DFT results

TiCoIr [Imma, #74] by DFT-r2SCAN (remark: doubtful: the cell and its end members may not have kept one structure) -> formation energy referenced to the Fd-3m phases of TiCo2 and TiIr2 -59.08 meV per atom